Computed values

compound; space group; case; functional; work function [eV]
Ba₂CuO₃; No. 71; (100) surface plane, 5.6 Å thin film; r2SCAN; 2.88
As₂Ni₅; No. 72; (110) surface plane, 10.3 Å thin film; HSE12s; 4.73